Computed values

Formula; Space group; Case; Method; Remark; Substitutional energy [eV]
monoclinic Al2 Ga1 Te3; No. 12; silicon incorporated on the aluminum sublattice (Si_Al) (next to 1 Al and 3 Te), 1/12 substitution; MACE-MPA-0 (machine-learned potential); doubtful: it includes the strain energy of another functional's geometry; 0.84